When an Al atom (bonded to 3 C, and to O of the surface) of intact adsorbed Al(iBu)3 on hydroxylated α-Al<sub>2</sub>O<sub>3</sub>(0001) surface with 15.3 bridging OH groups per nm² (surface coverage 0.73 nm⁻²) is calculated with r²SCAN+rVV10, the shortest Al–C bond length is 2.01 Å, the largest bonded Al–C distance is 2.02 Å, the interatomic distance of the Al-O bond (adsorbate to substrate) is 1.95 Å and the vertical offset Δz from the highest non-H atom of the pre-adsorption surface is 2.1 Å.